{"compound": "PdSeS", "space_group": "P3m1, No. 156", "system": "isolated sheet, 5L", "method": "r²SCAN+D3(BJ)", "average nearest-neighbor distance [Å]": 2.443, "thickness d from the bottommost to the topmost atom [Å]": 21.97, "mean layer spacing [Å]": 4.854}